Calculated properties

- monoclinic barium carbonate: LDA calculated bandgap energy 4.26 eV
- TaTiCN (R3m, #160): GGA-PBEsol calculated bandgap energy 0.00 eV